Calculated properties

* gaseous Ir(O2CH)2, name: bis(formato)iridium: CCSD(T)//ωB97X-D3(BJ) (remark: not checked against measurements; a ground state's spin is unsure) EA_adiab 1.62 eV, VDE of the anion 1.78 eV
* gaseous ZrBr2, name: zirconium dibromide: B2GP-PLYP-D3(BJ)//ωB97X-D3(BJ) (remark: not checked against measurements; a ground state's spin is unsure) EA_adiab 1.53 eV, VDE of the anion 1.55 eV
* gaseous ZnCpMe, name: (cyclopentadienyl)(methyl)zinc: B2GP-PLYP-D3(BJ)//ωB97X-D3(BJ) (remark: not checked against measurements; the ion is at best metastable) adiabatic electron affinity (AEA) for forming the rearranged anion -0.18 eV, VDE of the anion after isomerisation 0.82 eV
* gaseous IrCp(CO)(CNMe), name: carbonyl(cyclopentadienyl)(methyl isocyanide)iridium: ωB97M-V//ωB97X-D3(BJ) (remark: not checked against measurements; the ion is at best metastable; a dipole-bound anion wouldn't show in this basis) EA_adiab -0.17 eV
* gaseous Mo(iPrCp)2H2, name: dihydridobis(isopropylcyclopentadienyl)molybdenum: PBE0-D3(BJ)//ωB97X-D3(BJ) (remark: not checked against measurements; the ion is at best metastable) EA_adiab -0.49 eV, VDE of the anion 0.65 eV
* gaseous C3F8, name: octafluoropropane: PBE0-D3(BJ)//ωB97X-D3(BJ) (remark: not checked against measurements; the ion is at best metastable) EA_ad (anion greatly elongated) -0.08 eV, vertical detachment energy of the anion (strongly elongated geometry) 3.13 eV
* gaseous IrCp(CO)(PMe3), name: carbonyl(cyclopentadienyl)(trimethylphosphine)iridium: ωB97M-V//ωB97X-D3(BJ) (remark: not checked against measurements; the ion is at best metastable; a dipole-bound anion wouldn't show in this basis) EA_adiab -0.53 eV
* gaseous VO2, name: vanadium dioxide: ωB97M-V//ωB97X-D3(BJ) (remark: not checked against measurements) EA_adiab 1.93 eV
* gaseous ZnH(hmds), name: (bis(trimethylsilyl)amido)hydridozinc: B2GP-PLYP-D3(BJ)//ωB97X-D3(BJ) (remark: not checked against measurements; the ion is at best metastable) EA_adiab -0.10 eV, VDE of the anion 1.06 eV
* gaseous SiH3(SMe), name: (methanethiolato)silane: r2SCAN-D4//ωB97X-D3(BJ) (remark: not checked against measurements; the ion is at best metastable) adiabatic electron affinity for forming the anion as weakly bound fragments 0.12 eV, anion vertical detachment energy (anion consists of loosely bound fragments) 3.18 eV
* gaseous VI, name: vanadium monoiodide: B2GP-PLYP-D3(BJ)//ωB97X-D3(BJ) (remark: not checked against measurements; a ground state's spin is unsure) EA_adiab 1.25 eV
* gaseous BMe2(O2CH), name: (formato)dimethylborane: PBE0-D3(BJ)//ωB97X-D3(BJ) (remark: not checked against measurements; the ion is at best metastable) EA_adiab -0.13 eV, VDE of the anion 1.19 eV
* gaseous SiH3O, name: siloxy radical: r2SCAN-D4//ωB97X-D3(BJ) (remark: this method's mean absolute error is over its lab check's limit) EA_adiab 3.08 eV
* gaseous Bi(vinyl)3, name: trivinylbismuth: r2SCAN-D4//ωB97X-D3(BJ) (remark: not checked against measurements; the ion is at best metastable) EA_adiab -0.02 eV, VDE of the anion 0.74 eV